First-principles data

When Na₆OTe₂(10-10) [P-3m1] (d_slab = 17.6 Å) is calculated with r2SCAN+D4, the ionisation energy is 4.65 eV.

When Hf substituting for Zr in ScZr2Al [P4/mmm] (1 in 16) is calculated with SG4, the DOS near E_F (about ±0.4 eV) is 0.945 states/eV per atom.

We ran GGA-PBEsol on Ge-site Ga (next to 4 Cu and 4 V) in ZrVCu₂Ge₄ [P4mm] (substituted fraction x = 1/16) and found that its DOS near E_F (about ±0.4 eV) is 0.357 states/eV per atom.

We ran rev-vdW-DF2 on a (0001) film of Ir2In3 (about 11 Å thick) and found that its work function is 4.60 eV.

We ran r²SCAN on NaGaSi [P6₃/mmc] and found that its formation energy per atom is -0.13 eV atom⁻¹.

We ran r²SCAN on Pd-site Ag (site 2 of 2) in BaPd₃Ge [Imma] (substituted fraction x = 1/18) and found that its substitution energy E_sub is 0.79 eV.

We ran MS1 on Au-site Pt (9-fold site) in BaAu₃Si [I4mm] (substituted fraction x = 1/15) and found that its DOS near E_F (about ±0.4 eV) is 0.405 states/eV per atom.

We ran LDA (VWN) on a thin (001)-oriented layer of Au₃Cu₂ (~13 Å thick ({111} of the parent tetragonal lattice)) (remark: doubtful) and found that its DOS near E_F (about ±0.2 eV) is 0.314 states/eV per atom.

We ran HISS on a neutral O vacancy (next to 1 Co and 2 Mn) in a sheet of Mn2CoO6 (27-atom cell) (remark: not the ground state; doubtful: the cell's symmetry or starting geometry may have kept it from a lower structure) and found that its calculated largest gap near E_F is 2.758 eV and its calculated occupied-unoccupied gap is 2.758 eV.

We ran vdW-DF2 on BaCuSn₃ [I4mm] (remark: doubtful: it includes the strain energy of another functional's geometry) and found that its formation energy per atom is -0.21 eV atom⁻¹.

We ran GGA-PBEsol on a neutral missing Rh atom in Zr₃MoRh₂ [P4/mmm] (24-atom simulation cell, with respect to the elemental phases) and found that its defect formation energy is 2.56 eV.

When S-site Cl (site 3 of 3) in W₂S₃Se [Imm2] (substituted fraction x = 1/12) is calculated with HSE06+D3(BJ), the calculated largest gap near E_F is 0.739 eV and the calculated occupied-unoccupied gap is 0.000 eV.

When BeZn₂Se₂Te(11-20) [P3m1] (d_slab = 9.9 Å) is calculated with r2SCAN+D3(BJ), the surface energy per unit area is 0.57 J/m².

We ran LDA on Ti₅Hf₂C₂N₅ [P-1] and found that its DOS near E_F (about ±0.4 eV) is 0.325 states/eV per atom.

When IrSiTe(010) [P2₁/c] (d_slab = 12.5 Å) is calculated with GGA-PBEsol, the ionisation energy is 5.00 eV.

We ran HSE on Au substituting for Cd in CdZnSi2P4 [I-4] (1 in 5) and found that its calculated largest gap near E_F is 1.247 eV, its calculated occupied-unoccupied gap is 0.311 eV, its net spin magnetisation per cell is 1 μ_B and its maximum site-projected spin moment is 0.174 μ_B.

We ran GGA-PBEsol on Ir substituting for Nb in L12 NbRu3 [Pm-3m] (1 in 8) (remark: doubtful) and found that its substitution energy E_sub is 0.85 eV.

When the (10-10) surface of Zr2NiP2 [P63/mmc] (9.7 Å film) is calculated with GGA-PBEsol, the DOS near E_F (about ±0.2 eV) is 0.407 states/eV per atom.

When In₂GaTeSe₂ [Cm] is calculated with r2SCAN+D3(BJ), the V/N is 29.9 Å3/atom.

We ran GGA-PBEsol on the (100) surface of W2B3 [Imm2] (12.1 Å film) and found that its work function is 5.09 eV.

When Ti₃Ir₂CuGaAl₂ [Amm2] is calculated with r2SCAN+SOC, the calculated E_gap is 0.00 eV.

We ran LDA on the neutral Ga self-interstitial in InGa₂PAs₂ [P3m1] (36-atom simulation cell, with respect to the elemental phases) (remark: doubtful: it includes the strain energy of another functional's geometry) and found that its defect formation energy is 1.76 eV.

We ran HSE on KZnP(11-20) [P6₃/mmc] (d_slab = 6.1 Å) and found that its mean nearest-neighbour distance is 2.567 Å, its slab thickness d between the centres of the outermost atoms is 4.684 Å and its minimum distance between any two atoms is 2.205 Å.

When a neutral missing Rh atom (next to 8 Al, 2 Co and 4 Rh) in RuRh₃Co₂Al₆ [P4/mmm] (cell size N_atoms = 48) is calculated with r²SCAN, the DOS near E_F (about ±0.4 eV) is 0.319 states/eV per atom, the spin polarization near the Fermi level is 16.62 %, the net spin magnetisation per cell is 3.213 μ_B and the maximum site-projected spin moment is 0.648 μ_B.